Simulation summary

1. cubic Cu (space group No. 225), adsorbed F* on the (100) facet, (9 -1 1) vicinal without reconstruction, 11.4 Å wide terraces separated by steps running along [011], F–F spacing 7.6 Å parallel to the steps: PBEsol (remark: not checked against measurements) binding energy to the step (from its best terrace site to its best step site, positive if it gathers at steps) 0.31 eV, change in the step energy per length (on moving the F from the terrace to the step) -40 meV/Å, log10 of the ratio of its best step site's occupancy to its best terrace site's (dilute Boltzmann estimate at 25 °C) 5.2, log10 of the ratio of its best step site's occupancy to its best terrace site's (dilute Boltzmann estimate at 200 °C) 3.2, log10 of the ratio of its best step site's occupancy to its best terrace site's (dilute Boltzmann estimate at 400 °C) 2.3